At the RPBE level, a Fe₃CoGa(101̄10) slab [R3̄m] (slab: large) shows an adsorption energy of H by RPBE of -0.63 eV, an adsorption energy of CH3 by RPBE of 0.56 eV and an adsorption energy of H less that of CH3 by RPBE of -1.19 eV.

At the r2SCAN level, TbTh₃₁ [Pm3̄m] shows a volume of 32 Å³ per atom.